DFT results

Calculations on Ga3PAs2 (Imm2) (-0.75% uniaxial strain along [001]) with DFT-PBE yield a volume of 22.6 Å³/atom.